Computed values

Formula, Case, Theory, Remark, Result
adsorbed CC(O)O on Mo(110), -, rev-vdW-DF2, this method missed its lab check, "formation energy (against CH4(g), H2O(g) and H2(g)) 1.79 eV"
adsorbed CH3C(CH2)C(CH3)CH3 on Ru(10-11), -, RPBE//rev-vdW-DF2, the same calculation in rev-vdW-DF2 missed its lab check, formation energy (against CH4(g) and H2(g)) 5.52 eV
cyclic C(CH2CH3)(O)CHCHCHCH adsorbed on the Rh(211) surface, -, r²SCAN+rVV10//rev-vdW-DF2, the same calculation in rev-vdW-DF2 missed its lab check; the slab's lower magnetic state isn't used, "formation energy (against CH4(g), H2O(g) and H2(g)) 6.08 eV"
SiH2N(C(CH3)(NCH3))(CH3)/Si-terminated CoSi2(111), -, rev-vdW-DF2, this method missed its lab check, "formation energy (against CH4(g), NH3(g), SiH4(g) and H2(g)) 1.95 eV"
Mo(cyclo[CCHCHCHCH]) adsorbed on Si-terminated Mo3Si(110), -, optB88-vdW//rev-vdW-DF2, the same calculation in rev-vdW-DF2 missed its lab check, "formation energy (against Mo(s), CH4(g) and H2(g)) 4.90 eV"
N_O in amorphous In-Ga-Zn-O (In:Ga:Zn = 2:1:1), "at an O site with original bond lengths of 1.83 and 1.88 Å (Ga–O) and 2.12 Å (In–O), E_F at the CBM, relative to ½N2 and ½O2", DFT-HSE06, "a learned potential made the glass; not checked against measurements, and a related check on crystals missed; a single hole may be bound too weakly; one site in one model", formation energy (charge 0) 4.73 eV
N occupying the oxygen site in underdense a-InGaZnO4 (ρ = 4.75 g cm⁻³), "O site with Ga, Zn and In neighbors at 1.83, 2.00 and 2.06 Å in the pristine host, Fermi level at the CBM, relative to ½N2 and ½O2", DFT-HSE06, "a learned potential made the glass; not checked against measurements, and a related check on crystals missed; a single hole may be bound too weakly; one site in one model", formation energy (charge 0) 4.40 eV
H interstitial near the amorphous ZrO2/amorphous Al2O3 interface, "2.8 Å from interface 1 in a-ZrO2, bonded to 1 O for q = +1 and to 2 Zr for q = -1, E_F at the VBM of a-ZrO2, relative to H2 molecules", DFT-HSE06, "one site in one model; the H stays a proton, with its electrons on the stack's own atoms; not checked against measurements", formation energy (charge 0) 1.19 eV
Co(tmeda)(C2H5)Cl adsorbed on Al/Co-terminated CoAl(110), tmeda: tetramethylethylenediamine, rev-vdW-DF2, "this method missed its lab check; the program warned about an electronic state; some starts fell apart, so it may be short-lived", "formation energy (against Co(s), CH4(g), NH3(g), HCl(g) and H2(g)) 5.57 eV"
N_O in amorphous In-Ga-Zn-O (In:Ga:Zn = 4:2:3), "nearest neighbors of the original O atom: Ga (1.88 Å), Zn (2.05 Å), Zn (2.06 Å), In (2.41 Å), E_F = E_C, vs. ½N2 and ½O2", DFT-HSE06, "a learned potential made the glass; not checked against measurements, and a related check on crystals missed; a single hole may be bound too weakly; one site in one model", formation energy (charge 0) 4.73 eV
CH3N/CoSi(100) with mixed Co/Si termination, -, r²SCAN+rVV10//rev-vdW-DF2, the same calculation in rev-vdW-DF2 missed its lab check; the slab's lower magnetic state isn't used, "formation energy (against CH4(g), NH3(g) and H2(g)) 0.73 eV"
interstitial molecular N2 in amorphous In-Ga-Zn-O with In:Ga:Zn of 2:2:1, "E_F = E_CBM, with respect to N2(g), site bordering a void, geometry at charge 0: N2 molecule, both N atoms without metal bonds", HSE06 (relaxed in HSE06), a learned potential made the glass; not checked against measurements; without dispersion; one site in one model, formation energy (charge 0) 1.41 eV
interstitial O in amorphous In-Zn-O with an In/Zn atomic ratio of 1/3, "at a site where it rests at charge 0 as a peroxide ion, with O bonded to Zn at 2.12 Å, In at 2.16 Å, and O bonded to Zn at 1.99 Å, Zn at 2.04 Å, Zn at 2.13 Å, Fermi level at the conduction band minimum, against ½O2", DFT-r2SCAN, "a learned potential made the glass; not checked against measurements, and a related check on crystals missed; one site in one model", formation energy (charge 0) 0.54 eV; formation energy (charge -2) -0.52 eV
Zn(Me-amd) adsorbed on Cu(111), "Me-amd: N,N'-dimethylacetamidinate", r²SCAN+rVV10//rev-vdW-DF2, the same calculation in rev-vdW-DF2 missed its lab check, "formation energy (against Zn(s), CH4(g), NH3(g) and H2(g)) 4.17 eV"
CCN adsorbed on Al/Rh-terminated RhAl(110), -, rev-vdW-DF2, this method missed its lab check, "formation energy (against CH4(g), NH3(g) and H2(g)) 4.77 eV"
N on O's site in amorphous In-Zn oxide (In:Zn = 5:1), "at an O site originally bonded to In at 2.08 Å, In at 2.13 Å, In at 2.17 Å, In at 2.27 Å, Fermi level at the conduction band minimum, against ½N2 and ½O2", HSE06 (relaxed in HSE06), "a learned potential made the glass; not checked against measurements, and a related check on crystals missed; one site in one model", formation energy (charge +1) 5.47 eV; formation energy (charge 0) 5.05 eV; formation energy (charge -1) 4.27 eV
substitutional fluorine impurity (F_O) in an amorphous oxide of In and Ga in the atomic ratio 3:1, "E_F at CBM, vs. ½F2 and ½O2, original O-site coordination: 1 Ga (1.85 Å) + 3 In (2.17, 2.31, 2.32 Å)", DFT-r2SCAN, a learned potential made the glass; not checked against measurements; one site in one model; in a larger cell the conduction band may take its electrons; includes a lasting rearrangement of the glass, formation energy (charge -1) 2.61 eV
SiBr2N(CH3)2 adsorbed on Sc/Si-terminated ScSi(010) (axes c < a < b), -, r²SCAN+rVV10//rev-vdW-DF2, "the same calculation in rev-vdW-DF2 missed its lab check; some starts fell apart, so it may be short-lived", "formation energy (against CH4(g), NH3(g), SiH4(g), HBr(g) and H2(g)) -2.08 eV"
CHCN adsorbed on the (100) facet of RuAl with Al as the terminating layer, -, r²SCAN+rVV10//rev-vdW-DF2, the same calculation in rev-vdW-DF2 missed its lab check, "formation energy (against CH4(g), NH3(g) and H2(g)) 3.34 eV"
"O vacancy near the interface between monoclinic HfO2(001) and amorphous SiO2, HfO2 on top", "4.8 Å into the amorphous SiO2 from interface 1, at a site bonded to 2 Si, Fermi level at the VBM of monoclinic HfO2, against O2 molecules", DFT-HSE06, one site in one model; not checked against measurements, formation energy (charge +2) 2.53 eV; formation energy (charge +1) 4.36 eV; formation energy (charge 0) 5.51 eV
O interstitial near the amorphous HfO2/amorphous InGaZnO4 interface, "3.9 Å into the amorphous HfO2 from interface 1, bonded to 3 Hf + 1 O at charge +2, bonded to 3 Hf at charge -2, Fermi level at the VBM of amorphous InGaZnO4, against O2 molecules", HISS, one site in one model; includes a wider rearrangement of the stack; the defect moves or rebonds away from this site; not converged with the cell's size; its depth differs with its charge; not checked against measurements, formation energy (charge -2) 4.60 eV
interstitial O in amorphous In-Ga-O with an In/Ga atomic ratio of 2/1, "at a site where it rests at charge 0 as a peroxide ion, with O bonded to In at 2.26 Å, In at 2.35 Å, and O bonded to Ga at 1.93 Å, In at 2.21 Å, In at 2.40 Å, Fermi level at the conduction band minimum, against ½O2", DFT-r2SCAN, "a learned potential made the glass; not checked against measurements, and a related check on crystals missed; one site in one model", formation energy (charge 0) 0.96 eV
SiCl2OCH(CH2N(CH3)2)(CH3) adsorbed on a nickel/silicon-terminated NiSi(111) slab, -, r²SCAN+rVV10//rev-vdW-DF2, the same calculation in rev-vdW-DF2 missed its lab check, "formation energy (against CH4(g), NH3(g), H2O(g), SiH4(g), HCl(g) and H2(g)) 0.30 eV"
adsorbed W(CO)3 on W(110), -, RPBE//rev-vdW-DF2, the same calculation in rev-vdW-DF2 missed its lab check, "formation energy (against W(s), CH4(g), H2O(g) and H2(g)) 5.00 eV"